DFT results

compound, functional, remark, formation energy [eV]
threefold vacancy beside Sc in HfO2 at Δμ(O) = −3.8 eV, "r2SCAN (Freysoldt)", Fermi level 2 eV below the conduction edge, 1.72